[DFT (PBEsol)] Cu2NiLa [#194]: formation energy = -0.13 eV per atom
[DFT (PBEsol)] Zn7Ir5Sr [#5], Mg atom occupying a Zn lattice site (next to 4 Ir and 6 Zn), 1 of 14 replaced: substitution energy = 0.15 eV
[DFT (PBEsol)] InScYN3(001) surface [#129], 13.9 Å slab: electron affinity = 3.01 eV
[HISS] Ag2BaBSe4(100) surface [#121], 6.8 Å slab: calculated band gap = 0.00 eV
[DFT (PBEsol)] ordered Sn0.0625Ge0.0625Si0.875 [#119]: lattice constant a = 7.799 Å, lattice constant c = 11.03 Å
[r2SCAN meta-GGA] In9La2Ca [#123], neutral In vacancy (site 2 of 4), supercell size: 24 atoms: mean outward shift of the defect site's first shell of neighbours = -0.030 Å, largest shift of a host atom = 0.097 Å
[r2SCAN meta-GGA] Ta5Te4 [#87] (remark: doubtful: it relaxed to a cell whose proportions differ from the given one's by over 8%): elastic Debye temperature = 185.9 K
[DFT (PBEsol)] Sn2InTe3(11-20) surface [#164], 6.6 Å slab: surface energy = 0.41 J/m²
[HSE06 hybrid DFT] Cu2CdGeSSe3 [Cm]: volume = 22.5 Å³ per atom
[HSE06 hybrid DFT] Ag2SrSeTe(11-20) surface [#156], 9.0 Å slab: calculated smallest direct gap = 1.799 eV
[DFT-LDA] ordered AlP0.5As0.5 [#160], neutral As-on-P antisite defect (site 4 of 4), pure-element reservoirs, 48-atom supercell (remark: doubtful: it includes the strain energy of another functional's geometry): formation energy = 0.17 eV
[r2SCAN meta-GGA] GaCu2AgSc4(10-10) surface [#166], 5.4 Å slab: mean distance to the nearest neighbour = 2.707 Å, distance between the film's outermost nuclei = 3.786 Å, shortest distance between two atoms = 2.580 Å
[r2SCAN meta-GGA] In4HgAs4Se(11-20) surface [#160], 8.6 Å slab: surface energy = 0.47 J/m²
[r2SCAN meta-GGA] Pd2NpGe2(100) surface [#139], 6.2 Å slab: work function = 4.06 eV
[DFT (PBEsol)] AlPdMg2(0001) surface [#194], 17.2 Å slab: work function = 3.12 eV
[r2SCAN meta-GGA] TaSc2B2 [#15]: bulk modulus = 102 GPa
[r2SCAN meta-GGA] Sn2Sc2Mg(100) surface [#127], 3.7 Å slab: mean distance to the nearest neighbour = 3.011 Å, distance between the film's outermost nuclei = 2.481 Å, shortest distance between two atoms = 2.981 Å
[DFT-LDA] TiNb2Mo [Fm-3m], (110) surface, 4.5 Å film: density of states within about 0.2 eV of the Fermi level = 1.442 states/eV per atom
[DFT (PBEsol)] RuB2, (110) surface slab, approximately 7 Å thick, with P on the outermost B sites: mean distance to the nearest neighbour = 2.001 Å, height between the outermost atoms = 6.825 Å, distance from a replaced site to the nearest atom of the rest of the film = 2.110 Å
[DFT (PBEsol)] AuIrLa3 [#63], neutral Ir-on-La antisite defect (4-fold site), supercell size: 30 atoms: density of states within about 0.4 eV of the Fermi level = 0.879 states/eV per atom
[HSE06 hybrid DFT] Si5C [P2/m], Ga substituting for Si (site 3 of 5), 1 in 20 (remark: doubtful: the cell isn't fully relaxed): density of states within about 0.4 eV of the Fermi level = 0.117 states/eV per atom
[r2SCAN meta-GGA] Cu2HgSiS4 [Pmn21], Hf substituting for Hg, 1 in 4: substitution energy = -1.43 eV
[DFT-LDA] Ga2B3P5 [Cm]: onset of strong absorption (10 per μm) = 2.858 eV, reflectance at 589 nm = 33.65 %, refractive index at 589 nm = 3.760, extinction coefficient at 589 nm = 0.091, refractive index at 193 nm = 1.786, extinction coefficient at 193 nm = 3.323
[r2SCAN meta-GGA] Al2Ga4InAs7 [#160], neutral Al-on-As antisite defect (site 5 of 7), supercell size: 42 atoms: mean outward shift of the defect site's first shell of neighbours = 0.029 Å, largest shift of a host atom = 0.064 Å